{"formula": "Mo4S3O5", "case": "2D sheet", "xc": "DFT-PBEsol", "average distance from each atom to its closest neighbor [angstrom]": 2.103, "thickness t measured between outermost atomic centres [angstrom]": 3.362, "lattice constant a [angstrom]": 5.834, "unit cell dimension b [angstrom]": 10.04, "avg. 1NN shell distance (Mo site) [angstrom]": 2.036}
{"formula": "YMnF6", "sg": "P42/mcm", "xc": "PBE+U", "max. atomic spin moment ms [Bohr magnetons]": 3.830}